First-principles data

PBE+D3(BJ) run on MoWS₂Se₂ [Cm] finished: volume = 18.5 Å³/atom
PET-OMat-S (machine-learned potential) run on Hg₃Cd₅S₇Se [R3m], uniaxial [0001] strain of +1.5% finished: volume = 27.1 Å³/atom